formula & space group & case & functional & ionization energy [eV] \\
\hline
K$_{2}$LiTi$_{4}$Si$_{8}$O$_{24}$ & No. 2 & (001) facet & DFT-r2SCAN & 1.35 \\